Simulation summary

rev-vdW-DF2 run on YHF (P4/nmm) finished: density = 4.79 g/cm³, E_compound − E_competing phases = 59 meV/atom, D(E_F) = 0.23 per eV per atom
PBEsol run on YB2C2 (Pbam) finished: density = 4.34 g/cm³, E_compound − E_competing phases = 28 meV/atom, D(E_F) = 0.19 per eV per atom
r2SCAN run on YCoSn (P-62m) finished: density = 7.31 g/cm³, E_compound − E_competing phases = 133 meV/atom, cohesion energy = 4.47 eV atom⁻¹, D(E_F) = 0.46 per eV per atom
r2SCAN+D4 run on GeS2 (P42/nmc) finished: density = 3.39 g/cm³, E_compound − E_competing phases = 29 meV/atom; vs experiment: GeS2 (phase not stated): density 2.9 g/cm³
r2SCAN run on ZrSiS (P4/nmm) finished: density = 4.90 g/cm³, cohesion energy = 5.79 eV atom⁻¹, D(E_F) = 0.12 per eV per atom; vs experiment: density 4.96 g/cm³ (tetragonal, calculated from X-ray cell)
r2SCAN run on Ag2AuGe2Si3P6 (Cm) finished: density = 4.86 g/cm³, E_compound − E_competing phases = 130 meV/atom, cohesion energy = 3.69 eV atom⁻¹, D(E_F) = 0.20 per eV per atom
r2SCAN run on Cs2Pt (P63/mmc) finished: density = 6.71 g/cm³, cohesion energy = 2.43 eV atom⁻¹
r2SCAN run on Ti3VMoC5 (R3m) finished: density = 5.89 g/cm³, E_compound − E_competing phases = 63 meV/atom, cohesion energy = 6.95 eV atom⁻¹, D(E_F) = 0.31 per eV per atom
r2SCAN run on Pa3Ge2 (P4/mbm) finished: density = 12.21 g/cm³, E_compound − E_competing phases = 56 meV/atom, cohesion energy = 5.83 eV atom⁻¹, D(E_F) = 1.80 per eV per atom
r2SCAN run on Y5Si3O12N (P21/m) finished: density = 4.72 g/cm³, E_compound − E_competing phases = 23 meV/atom, cohesion energy = 6.95 eV atom⁻¹
r2SCAN run on HfBi (P4/nmm) finished: density = 11.74 g/cm³, E_compound − E_competing phases = 13 meV/atom, cohesion energy = 4.56 eV atom⁻¹, D(E_F) = 0.55 per eV per atom
r2SCAN+D4 run on Sc2TiN2 (P-3m1) finished: density = 4.23 g/cm³, E_compound − E_competing phases = 104 meV/atom, D(E_F) = 0.29 per eV per atom
r2SCAN run on Mg19Zn8N18 (R3m) finished: density = 3.74 g/cm³, E_compound − E_competing phases = 21 meV/atom, cohesion energy = 3.58 eV atom⁻¹
r2SCAN run on SrLaMn2Sn2 (P4mm) finished: density = 5.83 g/cm³, E_compound − E_competing phases = 45 meV/atom, cohesion energy = 3.65 eV atom⁻¹, D(E_F) = 0.61 per eV per atom
r2SCAN+U run on Li2VO2Cl (C2/m) finished: density = 3.38 g/cm³, E_compound − E_competing phases = 133 meV/atom
r2SCAN run on LiRu7N2 (R3m) finished: density = 10.52 g/cm³, E_compound − E_competing phases = 24 meV/atom, cohesion energy = 5.60 eV atom⁻¹, D(E_F) = 0.49 per eV per atom
r2SCAN run on LaAl4Sb5 (P3m1) finished: density = 4.64 g/cm³, E_compound − E_competing phases = 35 meV/atom, cohesion energy = 3.59 eV atom⁻¹, D(E_F) = 0.09 per eV per atom
r2SCAN run on Pb6UO12 (R3) finished: density = 9.32 g/cm³, E_compound − E_competing phases = 79 meV/atom, cohesion energy = 4.47 eV atom⁻¹
PBEsol run on CaMg2Hg6 (P-3m1) finished: density = 10.57 g/cm³, E_compound − E_competing phases = 38 meV/atom, D(E_F) = 0.36 per eV per atom
r2SCAN+D4 run on LiI (P4/nmm) finished: density = 3.49 g/cm³, E_compound − E_competing phases = 37 meV/atom; vs experiment: LiI (Fm-3m): density 4.08 g/cm³ (theoretical density)
r2SCAN+rVV10 run on Ag3Ge5P6 (I-43m) finished: density = 5.29 g/cm³, E_compound − E_competing phases = -16 meV/atom, cohesion energy = 3.70 eV atom⁻¹
r2SCAN run on TaC (P63/mmc) finished: density = 14.44 g/cm³, E_compound − E_competing phases = 18 meV/atom, cohesion energy = 8.45 eV atom⁻¹, D(E_F) = 0.33 per eV per atom; vs experiment: TaC (B1, Fm-3m): cohesive energy 1635 kJ/mol; TaC (cubic, Fm-3m): density 14.5 g/cm³ (293 K)
r2SCAN run on ZrV2O7 (R-3) finished: density = 2.61 g/cm³, E_compound − E_competing phases = -35 meV/atom, cohesion energy = 6.38 eV atom⁻¹; vs experiment: ZrV2O7 (cubic, Pa-3): density 3.0223 g/cm³ (ceramic, 300 K, XRD Rietveld refinement)
r2SCAN+rVV10 run on ordered Mg0.5Cd2.5As2 (Pbca) finished: density = 5.87 g/cm³, E_compound − E_competing phases = 14 meV/atom, cohesion energy = 2.31 eV atom⁻¹